Calculated properties

crystal  space group  system  functional  remark  result
GaMe3 adsorbed on β-Si3N4(10-10) with 4.5 NH2 and 4.5 NH per nm²  -  coverage 0.76 per nm², intact  ωB97M-V//r²SCAN+rVV10  not checked against measurements  adsorption energy (negative if bound) -1.23 eV
α-cristobalite SiO2(101) with 4.9 single silanols per nm²  -  gain peak (mostly the bend of OH bonded to Al and Si) in the infrared difference spectrum (after less before, reacting groups only, field normal to the surface, 20 cm-1 line width) of the step O-SiMe3* + AlMe2(OiPr) → O-AlMe(OiPr)* + SiMe4 (earlier: SiMe3(NMe2) binds at O-H and loses NMe2 as HNMe2), 1.6 nm² cell  r²SCAN+rVV10  not checked against measurements; the product may have lower forms  infrared intensity gained (per cell, as that of one line of the same height) 220 km/mol
a-In-Ga-O (cation ratio In:Ga = 2:1)  -  O atom (bonded to 3 In and 1 Ga; 3.93 Å from the defect) at an O vacancy (charge 0; the missing O was bonded to 2 In and 1 Ga; nearest metals In at 1.7 Å, In at 1.9 Å, Ga at 2.0 Å, In at 3.6 Å and In at 3.8 Å)  HSE06 on r²SCAN geometries  such values missed their lab check; a learned potential made the glass  quadrupole coupling C_Q of ¹⁷O 2.12 MHz
unsaturated bond on a Ge atom bonded to three other Ge atoms, close to the interface of GeO$_{2}$ on Ge(001)  -  0.9 Å into the Ge from interface 1, total charge 0, reaction: Ge• + H2O → Ge-OH + H  DFT-r2SCAN  one path at one site in one model; the bonds that change differ from those named; the released atom ends up bonded, not free; may include a change elsewhere in the stack; not checked against measurements  energy of the transition state relative to the neutral dangling bond alone and H2O in the gas 1.43 eV; energy of the final state relative to the neutral dangling bond alone and H2O in the gas 1.04 eV
aqueous-phase reaction of F⁻ with SiF$_{3}$-SiH$_{2}$SiH$_{3}$ (Si cluster model) that breaks the Si-Si bond  -  extra explicit waters: 3, etchant: 1 M, mechanism: associative  r²SCAN-D4/SMD//B3LYP-D4  this method missed its lab check  Gibbs energy of the product complex relative to the separated reactants (25 °C) -127.0 kJ/mol
clean Ge(100)-p(2×2) surface with asymmetric dimers  -  surface Ge atom (bonded to 3 Ge, and to O of the adsorbate; 0.6 Å below the adsorbate-free surface's top heavy atom) beside the adsorbed product of the step AlMe2(OiPr) → AlMe(OiPr)* + Me*, at a coverage of 0.78/nm²  r²SCAN on r²SCAN+rVV10 geometries  the product may have lower forms  Bader charge of Ge (ground state) 0.34 e; Bader charge of Ge (with the core hole, counting its charge) 0.15 e
CdTe (F-43m) with Br replacing 1.56% of the Te atoms (2.3×10²⁰ cm⁻³)  -  periodic doping, neutral charge state, lattice vectors held at pristine r2SCAN+rVV10 values, SOC off  LAK on r²SCAN geometries  not checked against measurements  Fermi level above the conduction band edge (undoped host with as many electrons in rigid bands) 0.747 eV; density of states at the Fermi level (undoped host with as many electrons in rigid bands) 7.1e+20 per eV per cm³
titanium aluminide  P4/mmm  unsupported (110) film with a thickness of 2.95 nm, made, Miller indices of the four-atom cell, 21-layer slab, Al-terminated on both sides, 300 K, transport along [001]  RPBE on rescaled r²SCAN geometries  not checked against measurements; functionals differ widely on its moments  ballistic conductance per width 24.0 G₀/nm; ballistic conductance per cross-sectional area 0.623 ×10¹⁵ S/m²; ratio to the bulk's ballistic conductance per area 0.870; ratio to the bulk's conductivity (at the same constant relaxation time) 0.739
excess oxygen atom in a-Mo$_{2}$C  -  one simulation cell, energetically preferred site, four Mo atoms at 2.05, 2.06, 2.10 and 2.11 Å, ZPE neglected  RPBE on rescaled r²SCAN geometries  not checked against measurements; a most stable site has a host atom moved to another place, and a lower one may have been missed; a learned potential made the glass  solution energy at the most stable site (per atom, from triplet O2 gas) -1.92 eV
osmium  P6$_{3}$/mmc  Pd diffusion via vacancies, occupying the Os lattice site, associated with a missing Os atom  PBEsol on r²SCAN geometries  not checked against measurements  migration barrier (within the (001) plane) 3.24 eV; upper bound on the migration barrier (in all three dimensions) 3.42 eV; top of the highest hop in which the guest moves (above the lowest guest-vacancy pair) 2.23 eV; solute-vacancy binding energy (positive if they attract) 0.38 eV
clean Mo(110) surface  -  band of the symmetric stretch of H bonded to Mo and Si (mixed with the antisymmetric stretch of H bonded to Mo and Si; 2 modes per cell) at the reacting site after the step SiH2Cl2 → SiH2Cl* + Cl*, cell area 1.1 nm²  DFT-PBEsol  such values missed their lab check in r2SCAN+rVV10; the product may have lower forms  harmonic wavenumber (intensity-weighted mean) 1553 cm-1
beta-Ga2O3  C2/m  Al on Ga's site next to Zn on Ga's site, charge 0, spin 1/2, on the Ga site with 4 O at a mean 1.84 Å and the Ga site with 6 O at a mean 2.00 Å, about C1 symmetry, nucleus: Ga with 4 O at 1.81 to 1.91 Å, 1.91 Å from the atom with the most spin  DFT-HSE06  the isotropic part lacks core polarization  isotropic ⁶⁹Ga hyperfine coupling a -65.3 MHz; axial ⁶⁹Ga hyperfine coupling b (A∥ = a + 2b) -1.14 MHz
amorphous In-Ga-Zn-O (In:Ga:Zn = 1:4:1)  -  O atom (bonded to 1 In and 2 Ga at 1.86 to 2.17 Å), pristine, quenched model 3  HSE06 on r²SCAN geometries  such values missed their lab check; a learned potential made the glass; the sign means little, as η is near 1  quadrupole coupling C_Q of ¹⁷O 2.62 MHz
excess boron atom in a-Ti$_{35}$Si$_{22}$N$_{43}$  -  in one cell, at the highest saddle of the easiest endless path, with nearby atoms Si 1.89, Si 2.00, Ti 2.08, Si 2.12 Å away  DFT-r2SCAN  a learned potential made the glass; no mode is imaginary here, as the unstable one also moves the host  vibrational frequency of B in the fixed host (lowest of three modes) 289 cm⁻¹; vibrational frequency of B in the fixed host (middle of three modes) 507 cm⁻¹; vibrational frequency of B in the fixed host (highest of three modes) 806 cm⁻¹
a shorted capacitor of tetragonal (P4mm) PbTiO3 (001) between Ni-ended NiAl(001) electrodes  -  16 cation planes thick, ending in TiO2 below and PbO above, CsCl-type NiAl strained to fit the film, abrupt single-domain model, polarized toward the top interface, planes counted from the interface that the polarization points away from  r²SCAN+rVV10  not checked against measurements  density of states at the Fermi level in cation plane 1 0.029 per eV per cation; density of states at the Fermi level in cation plane 2 0.0024 per eV per cation; density of states at the Fermi level in cation plane 3 0.00094 per eV per cation; density of states at the Fermi level in cation plane 4 6e-05 per eV per cation; density of states at the Fermi level in cation plane 5 1.3e-05 per eV per cation; density of states at the Fermi level in cation plane 6 1.9e-06 per eV per cation
gaseous AsH2(hmds)  -  name: (bis(trimethylsilyl)amino)arsine  binary-encounter-Bethe (BEB) theory on G0W0 levels//ωB97X-D3(BJ)  not checked against measurements  total electron-impact ionization cross section at 10 eV 0.255 Å²; total electron-impact ionization cross section at 12 eV 1.46 Å²; total electron-impact ionization cross section at 15 eV 5.14 Å²; total electron-impact ionization cross section at 20 eV 13.3 Å²; total electron-impact ionization cross section at 30 eV 24.3 Å²; total electron-impact ionization cross section at 50 eV 32.3 Å²
3-atom rhenium nucleus on clean WC(0001) (W-terminated)  -  energetically best arrangement flat on the substrate  r²SCAN+rVV10  -  shortest Re-Re distance within the cluster 2.62 Å; shortest distance to a surface W atom 2.52 Å; net Bader charge on the cluster -1.12 e; net Hirshfeld spin moment on the cluster 1.8 μB; adhesion energy against the free cluster frozen in this shape (positive if bound) 14.62 eV
Ta$_{3}$N$_{5}$ in the amorphous state  -  reaction Ta-N + CH3OH → Ta-OCH3 + H-N of one molecule with one Ta-N bond, one site selected for a low-lying product, d(Ta–N) = 1.91 Å, ∠Ta–N–Ta = 95° and 112° involving this bond, attacked Ta with 6 N neighbors, leaving N with 3 Ta  rev-vdW-DF2 on r²SCAN+rVV10 geometries  the same calculation in r2SCAN+rVV10 missed its lab check on reaction energies; a learned potential made the glass; other bonds change too; the search is unsure in glasses with a metal; the molecule falls apart with no barrier; the attacked bond doesn't fully break  reaction energy (from the free gas and the empty glass, negative if favourable) -0.10 eV
amorphous In-Ga-Zn oxide (In:Ga:Zn = 2:1:3)  -  Ga atom (bonded to 4 O; 3.34 Å from the defect) at an O vacancy holding one H (charge -1; as H on metal; the missing O was bonded to 1 In, 1 Ga and 1 Zn; nearest metals Zn at 1.7 Å, Ga at 1.7 Å, In at 2.3 Å, In at 2.8 Å and Zn at 3.2 Å)  LAK on r²SCAN geometries  such values missed their lab check; a learned potential made the glass; it may ionize in a larger cell; metals trap two of the electrons, and in HSE06 such forms are almost never as stable as charge +1  quadrupole coupling C_Q of ⁷¹Ga 18.3 MHz
bare monoclinic WO3(001)  -  etch step SF4(g) → F (on 1 W) + SF3 (on 1 O) (SF4 breaking its S-F bond), 1.08 nm² cell  RPBE//r²SCAN+rVV10  not checked against measurements  adsorption energy before reaction (negative if bound) 0.16 eV; reaction energy (from the separated reactants to the product) 0.78 eV
bare TiN (100) substrate  -  surface Ti atom (bonded to 5 N, and to N of the adsorbate; 0.2 Å above the adsorbate-free surface's top heavy atom) beside the adsorbed product of the step NH3 → NH2* + H* (NH3 dissociates at a bond to H), at a coverage of 0.86/nm²  PBEsol ΔSCF on r²SCAN+rVV10 geometries  its lab check passed, but had no case like this; the program warned about the relaxation's electronic state; its calibration, in a metal, may not carry over; the product may have lower forms  core-level Ti 2p3/2 binding energy (from the Fermi level, calibrated to one measured line) 455.30 eV
cubic boron arsenide  F$\bar{4}$3m  B-site Ni (Ni$_\text{B}$), spin magnetic moments of 3 and 2 μB in charge states 0 and -1, respectively  DD-r²SCAN  -  transition level above valence band (0/-1) 0.66 eV; transition level below conduction band (0/-1) 1.22 eV
zinc blende GaN with Li on 4.17% of the cation sites and Nb on 4.17% of the cation sites  -  stress-free, one quasi-random Ga44Li2Nb2N48 cell  DFT-r2SCAN  not checked against measurements  energy relative to the wurtzite phase 45.8 meV per formula unit
TaP  I41md  free-standing 2.85 nm thick (001) film, 20 atomic layers, unlike faces with the top one Ta-terminated, 300 K, current along the more conductive in-plane <100> axis  PBEsol + non-self-consistent spin-orbit coupling on rescaled r²SCAN geometries  not checked against measurements; functionals differ widely on its moments  ballistic conductance per width (Fermi level shifted by -0.2 eV) 13.8 G₀/nm; ballistic conductance per width (Fermi level shifted by -0.1 eV) 12.9 G₀/nm; ballistic conductance per width (Fermi level shifted by +0.1 eV) 9.26 G₀/nm; ballistic conductance per width (Fermi level shifted by +0.2 eV) 7.19 G₀/nm